Q: What does HSE06 on r²SCAN geometries give for V dopant on the Si lattice site at the Shockley partial with 90° between its line and Burgers vector in Si in Fd-3m (Burgers vector 1/6⟨112⟩, line along ⟨110⟩, glide plane (111), core structure: glide set, with the double-period reconstruction, one defect per 15.4 Å of line) (remark: not checked against measurements)?
A: The most stable charge state at the dislocation core with the Fermi level at mid-gap is -1 e, the lowest-formation-energy charge state in the bulk crystal, EF at midgap is -1 e, the 0/-1 charge-state transition energy at the dislocation core, referenced to the bulk valence band edge is 0.30 eV and the bulk defect level (0/-1) above Ev is 0.23 eV.

Q: What does DD-PBE0 on r²SCAN geometries give for an extra Sc atom in hydrogenated amorphous silicon carbonitride (SiCN:H) with 39% H (Fermi level at mid-gap) (remark: not checked against measurements; the glass is a bond-switching model)?
A: The energetically favored charge state is 1 e.